Mo(CH$_{2}$CHCHCH$_{2}$)$_{3}$(ads) → Mo(CH$_{2}$CHCHCH$_{2}$)$_{2}$(CH$_{2}$CHCCH$_{2}$)(ads) + H(ads) on the Mo(110) surface; optB88-vdW//rev-vdW-DF2 (remark: the same calculation in rev-vdW-DF2 missed its lab check); activation energy from the adsorbed reactant: 0.52 eV; apparent activation barrier, referenced to the gas-phase reactant: -5.19 eV
cyclo[C(CHC)CHCHCHCH]* → CHCHCHCHCCHC* on Ru(10$\bar{1}$1); rev-vdW-DF2 (remark: this method missed its lab check); activation energy from the adsorbed reactant: 0.82 eV
the reaction star-C4* → CCC* + C* on Rh(211), star-C4: three bare carbon atoms around a fourth; rev-vdW-DF2 (remark: this method missed its lab check); activation energy from the adsorbed reactant: 0.41 eV